isolated Ru adatom on H-passivated Si(110) with one H per top-layer Si atom, including any reaction with the surface
functional: DFT (PBEsol)
remark: the same calculation in r2SCAN+rVV10 missed its lab check; it reacts with the surface, and a lower structure may well be missing
energy released on adsorbing a free atom from vacuum (positive if exothermic): 6.11 eV